Computed values

r²SCAN gives LiPtGa [P63/mmc] (keeping the ZrPtGa lattice) a density of states within about 0.2 eV of the Fermi level of 0.329 states/eV per atom.
r2SCAN+D3(BJ) gives YAlO3 [Pnma] (+1.2% uniaxial strain along [100]) an energy relative to the unstrained cell of 1.116 meV/atom and a uniaxial stress, positive in tension of 2.945 GPa.